First-principles data

cesium gold hydride Cs2AuH2 in P4/mnc, (001)-oriented surface by r2SCAN+rVV10 → E_vac − E_F 2.34 eV
Ta-Cu-Au compound Ta8CuAu3 in Pmmm, (113)-oriented surface by r2SCAN → E_vac − E_F 4.63 eV
scandium hafnium nitride Sc5HfN5 in C2/m, (101)-oriented surface by r2SCAN+rVV10 → E_vac − E_F 2.42 eV
tantalum molybdenum nitride TaMoN2 in P-6m2, (0001)-oriented surface by r2SCAN → E_vac − E_F 5.76 eV
W-Co-Ni compound WCoNi2 in I4/mmm, (111)-oriented surface by r2SCAN → E_vac − E_F 4.78 eV
zirconium phosphide ZrP2 in P4/nmm, (001)-oriented surface by r2SCAN → E_vac − E_F 5.70 eV
Zr2S in P63/mmc, (10-13) surface by r2SCAN+rVV10 → E_vac − E_F 3.74 eV
osmium germanide OsGe2 in C2/m, (10-1)-oriented surface by r2SCAN+rVV10 → E_vac − E_F 4.75 eV
Fe-Co-Ni compound FeCoNi2 in P4/mmm, (221)-oriented surface by r2SCAN → E_vac − E_F 4.57 eV
Ag2SeS in I-42d, (100)-oriented surface by r2SCAN → E_vac − E_F 5.64 eV
Ru2PtGa4 in I4/mmm, (105) surface by r2SCAN → E_vac − E_F 4.73 eV
Co-Be-Al compound Co3BeAl2 in P-3m1, (10-12)-oriented surface, non-spin-polarized by r2SCAN → E_vac − E_F 4.81 eV
Ni2Ga2Ge in P-3m1, (0001) surface, no spin by r2SCAN → E_vac − E_F 5.13 eV
Ag in Im-3m, (100) surface by r2SCAN → E_vac − E_F 4.02 eV [lab value: Ag (fcc, Fm-3m): work function = 4.64 eV (single crystal, (100) face)]
A15 Nb3Ge, (310)-oriented surface by r2SCAN+rVV10 → E_vac − E_F 4.04 eV
kotulskite (PdTe) in P6_3/mmc, (10-10)-oriented surface by r2SCAN → E_vac − E_F 4.93 eV
zirconium iridium arsenide ZrIrAs in P6_3mc, (10-10)-oriented surface by r2SCAN → E_vac − E_F 4.38 eV
Sc2Fe2RuAl in Cmcm, (021) surface by r2SCAN → E_vac − E_F 3.44 eV
titanium osmium aluminum antimonide Ti2Os4AlSb in P4/mmm, (112)-oriented surface by r2SCAN → E_vac − E_F 4.52 eV
Ti2Si3As in I-4m2, (001) surface by r2SCAN → E_vac − E_F 4.99 eV
Ni-Ga-Sn compound NiGaSn in R-3m, (01-18)-oriented surface, non-spin-polarized by r2SCAN → E_vac − E_F 4.46 eV
magnesium zirconium nitride MgZr3N in Pm-3m, (110)-oriented surface by r2SCAN → E_vac − E_F 3.40 eV
Sc-V-Fe compound ScVFe2 in Fm-3m, (331)-oriented surface by r2SCAN → E_vac − E_F 3.68 eV
hafnium arsenide Hf5As4 in I4/m, (001)-oriented surface by r2SCAN → E_vac − E_F 3.63 eV